crystal & space group & theory & result \\
\hline
BaTiP$_{2}$S$_{8}$ & P$\bar{3}$ & evGW0@PBEsol & theoretical widest gap near the Fermi level 2.074 eV; theoretical gap between filled and empty levels 2.074 eV \\
CsRbFeH$_{4}$ & I$\bar{4}$m2 & HSE12s & largest spin moment on one atom 3.451 μB \\